With r2SCAN, we obtain for As on N's site next to B on Ga's site in wurtzite GaN [P63mc] (charge +4, C1 symmetry, local vibrational mode: the highest of 5 found about its light atoms, an asymmetric N-B-N stretch) (remark: further local modes may be missing) a mode kinetic energy fraction on the defect B of 0.66, a fraction of the mode's kinetic energy on one N atom 1.44 Å from the defect B atom of 0.27, a fraction of the mode's kinetic energy on one N atom 1.47 Å from the defect B atom of 0.07 and a tilt of the defect B atom's oscillation direction away from the c-axis of 49 °.